Crystal  Space group  System  Functional  Remark  Result
β-Si3N4  -  Hf–B complex (Hf_{Si}–B_{Si}), 0 charge state, S = 1/2, symmetry close to Cs  DD-PBE0 on HSE06 geometries  -  sum of B atomic spin populations -0.01 electrons; sum of Hf atomic spin populations -0.01 electrons; sum of N atomic spin populations 1.01 electrons; sum of Si atomic spin populations 0.01 electrons
HfSiO4  I41/amd  B on Si's site next to Ti on Hf's site, charge 0, spin 1/2, about Cs symmetry  PBEsol on HSE06 geometries  a lower, rearranged state exists  sum of B atomic spin populations 0.00 electrons; sum of Hf atomic spin populations -0.01 electrons; sum of O atomic spin populations 1.05 electrons; sum of Si atomic spin populations 0.00 electrons; sum of Ti atomic spin populations -0.04 electrons
B1 MgO  -  Ga–B complex (Ga_{Mg}–B_{Mg}), +1 charge state, S = 1/2, symmetry close to Cs  DD-PBE0 on HSE06 geometries  this charge is never the stable one  sum of B atomic spin populations 0.67 electrons; sum of Ga atomic spin populations 0.00 electrons; sum of Mg atomic spin populations 0.04 electrons; sum of O atomic spin populations 0.28 electrons
3C-SiC  -  N–B complex (N_{C}–B_{C}), 3C structure, spin-1/2 center with net charge +1 and roughly Cs symmetry  DD-PBE0 on HSE06 geometries  -  sum of B atomic spin populations 0.30 electrons; sum of C atomic spin populations 0.50 electrons; sum of N atomic spin populations 0.00 electrons; sum of Si atomic spin populations 0.20 electrons
c-BN  -  H–Mg complex (H_{i}–Mg_{B}), charge state -1, total spin 1/2, approximate point group C3v  DD-PBE0 on HSE06 geometries  this charge is never the stable one  sum of B atomic spin populations 0.10 electrons; sum of H atomic spin populations 0.51 electrons; sum of Mg atomic spin populations 0.02 electrons; sum of N atomic spin populations 0.37 electrons